crystal & symmetry & system & theory & density of states within about 0.2 eV of the Fermi level [states/eV per atom] \\
\hline
hexagonal RuBr$_{3}$ & P6$_{3}$/mcm, hexagonal & +2.4% biaxial strain parallel to (0001) & optB88-vdW & 0.752 \\